K3SnTe3 (space group C2/m) by r2SCAN meta-GGA → electronic permittivity by r2SCAN 4.96
Ba4Sb2S (space group No. 122) by r2SCAN meta-GGA → electronic permittivity by r2SCAN 7.91